Calculations on triclinic Cs₃As₇ in P1̄ (non-spin-polarized) with r2SCAN+rVV10 yield an E_form of -0.49 eV atom⁻¹.
Calculations on CaB2O4 in P21/c with hybrid DFT (HSE06) yield an E_form of -2.80 eV atom⁻¹. As measured, CaB2O4 (orthorhombic, Pbcn) has a formation enthalpy of -2031 kJ/mol.
With HSE06+D3, we obtain for monoclinic AuSeCl in P2₁/m an E_form of -0.17 eV atom⁻¹.
Calculations on VTcI6 in P31m with r2SCAN+rVV10 yield an E_form of -0.49 eV atom⁻¹.
With DFT (r2SCAN), we obtain for triclinic K₂Zn₃Nb₂S₉ in P1 an E_form of -1.10 eV atom⁻¹.
Calculations on pyroxene-type BiGaO₃ with DFT (r2SCAN) yield an E_form of -1.69 eV atom⁻¹.
Calculations on orthorhombic Ca₂MgP₂ in Cmc2₁ with hybrid DFT (HSE06) yield an E_form of -1.17 eV atom⁻¹.
Calculations on Mn5Se2S3 in C2 with r2SCAN+rVV10 yield an E_form of -1.02 eV atom⁻¹.
Calculations on tetragonal FeO₂ (iron dioxide) in I4̄2d with r2SCAN+U yield an E_form of -0.97 eV atom⁻¹.
With DFT (PBE), we obtain for Sr2Bi3 in Pnna an E_form of -0.71 eV atom⁻¹.
Calculations on monoclinic K₂NaBP₂ in C2/m with DFT (PBE) yield an E_form of -0.41 eV atom⁻¹.
Calculations on tetragonal LuBi₂O₄I in P4/mmm with DFT (PBE) yield an E_form of -1.87 eV atom⁻¹.
With r2SCANh, we obtain for Ruddlesden-Popper SrGd₂Al₂O₇ an E_form of -3.53 eV atom⁻¹.
With DFT (r2SCAN), we obtain for NaTcAs in P4/nmm an E_form of -0.36 eV atom⁻¹.
Calculations on monoclinic Sb₂SeS₂ in Cm with r2SCAN+rVV10 yield an E_form of -0.23 eV atom⁻¹.
With r2SCAN+D3, we obtain for triclinic H₅P₃O₅Cl₄ in P1 an E_form of -1.18 eV atom⁻¹.